Computed values

low-density a-InGaZnO4 (ρ = 5.24 g/cm³), Zn atom (with a share of the trapped electrons; neighbours O at 1.92 and 1.95 Å; nearest metal In at 2.53 Å; 2.09 Å from the defect) at an O vacancy (charge 0; the missing O was bonded to 2 In and 1 Zn; nearest metals In at 1.8 Å, Zn at 2.1 Å, In at 2.5 Å, Ga at 3.1 Å and Ga at 3.6 Å); r2SCAN ΔSCF (remark: not checked against measurements; a learned potential made the glass); Zn 2p core-level binding energy shift relative to the Zn average in the defect-free film 0.64 eV